{"formula": "NbNiRhPt", "sg": "I-4m2", "xc": "r2SCAN meta-GGA", "Bader volume averaged over Nb sites [Å3]": 12.0, "Bader volume averaged over Ni sites [Å3]": 11.5, "Bader volume averaged over Rh sites [Å3]": 15.5, "Bader volume averaged over Pt sites [Å3]": 17.9}
{"formula": "Cs2K2HgBi2", "sg": "R-3m", "xc": "r2SCAN+rVV10", "Bader volume averaged over Cs sites [Å3]": 45.6, "Bader volume averaged over K sites [Å3]": 28.5, "Bader volume averaged over Hg sites [Å3]": 40.1, "Bader volume averaged over Bi sites [Å3]": 72.5}